GGA-PBEsol run on AuInSn in F-43m, Zn on the In site, site fraction 1/8 finished: substitution energy = 0.1 eV
r2SCAN+SOC run on NbW3CN3 in Cm, Mo on the W site (next to 1 C and 5 N), site fraction 1/9 (remark: doubtful: it includes the strain energy of another functional's geometry) finished: substitution energy = -0.5 eV
mBEEF run on MgYRh in Pnma, Zn on the Mg site, site fraction 1/8 (remark: doubtful: it includes the strain energy of another functional's geometry) finished: substitution energy = -0.1 eV
OFR2 run on HfRhGe in P31m, Ga on the Ge site (next to 3 Hf and 6 Rh), site fraction 1/9 (remark: doubtful: it includes the strain energy of another functional's geometry) finished: substitution energy = 0.0 eV
r2SCAN+SOC run on In5AlN3As3 in Cm, Si on the As site (site 2 of 3), site fraction 1/9 (remark: doubtful: it includes the strain energy of another functional's geometry) finished: substitution energy = 1.6 eV
r²SCAN run on FePdNi6 in P-6m2, Mn substituting for Ni (site 1 of 2), 1 in 18 finished: substitution energy = -0.6 eV
MS-B86bl run on Sn3O4 in P21/c, Na substituting for Sn (3-fold site), 1 in 12 (remark: doubtful: it includes the strain energy of another functional's geometry) finished: substitution energy = 0.8 eV
SOGGA11 run on alpha-arsenic tritelluride in C2/m, vanadium on the As site (6-fold site), site fraction 1/12 (remark: doubtful: it includes the strain energy of another functional's geometry) finished: substitution energy = -1.2 eV
MACE-MPA-0 (machine-learned potential) run on ScFe2CP in Cmcm, Ti substituting for Sc, 1 in 6 finished: substitution energy = 0.8 eV
GGA-PBEsol run on trirutile-type nickel tantalate, Sc on the Ta site, site fraction 1/8 (remark: doubtful: the cell isn't fully relaxed) finished: substitution energy = 1.1 eV
MACE-MPA-0 (machine-learned potential) run on GeTiTe3, P substituting for Te in a sheet, 1 in 24 finished: substitution energy = 0.3 eV
MACE-MPA-0 (machine-learned potential) run on Ca2Cu4AlGe3 in C222, Fe on the Cu site (site 2 of 3), site fraction 1/12 finished: substitution energy = 0.1 eV
HSE run on MgCu2SiS4 in Pmn21, Pb on the Cu site, site fraction 1/8 (remark: doubtful: it includes the strain energy of another functional's geometry) finished: substitution energy = 2.9 eV
PET-MAD-S 1.6 (machine-learned potential) run on Pt2CuAl3 in P-4m2, Ga on the Al site (next to 4 Pt), site fraction 1/12 finished: substitution energy = 0.5 eV
vdW-DF3-opt1 run on B20 RuGe, Ir on the Ru site, site fraction 1/16 finished: substitution energy = 0.2 eV
rVV10 run on ordered In0.25Ga0.75Se in Pmm2, P on the Se site (site 2 of 4), site fraction 1/16 finished: substitution energy = 1.4 eV
r²SCAN run on ScMo3Fe8 in P3m1, Ti on the Mo site (next to 12 Fe and 4 Mo), site fraction 1/9 (remark: doubtful) finished: substitution energy = -0.7 eV
MS-PBEl run on RhPd3Te6 in R3, Br substituting for Te (site 2 of 2), 1 in 18 (remark: doubtful: it includes the strain energy of another functional's geometry) finished: substitution energy = 0.4 eV
HSE run on TiTaSn4 in I4/mcm, Hf on the Ti site, site fraction 1/4 finished: substitution energy = 0.1 eV
PET-MAD-S 1.6 (machine-learned potential) run on Cu2HgSnS4 in I-42m, Ga substituting for Sn, 1 in 4 finished: substitution energy = -1.0 eV
r²SCAN run on Sr2AlNbO6 (strontium aluminum niobate) in Fm-3m, Be on the Al site, site fraction 1/4 finished: substitution energy = 5.0 eV
r²SCAN run on Ta3MoN4 in P2/m, C on the N site (next to 1 Mo and 5 Ta), site fraction 1/16 finished: substitution energy = 1.1 eV
r²SCAN run on V5W2Cr in I4/mmm, Cu on the Cr site, site fraction 1/4 finished: substitution energy = 0.3 eV
MACE-MPA-0 (machine-learned potential) run on La2CuO4 in Cmce, Bi substituting for Cu, 1 in 4 finished: substitution energy = 0.7 eV